DFT results

r2SCAN meta-GGA predicts that cubic TiFeCoGe (space group No. 216) has a crystallographic density Dx of 7.98 g/cm^3, a formation energy ΔEcp relative to the most competing phases of 82 meV/atom, a cohesive energy of 4.87 eV/atom and a density of states at the Fermi level of 0.27 per eV per atom.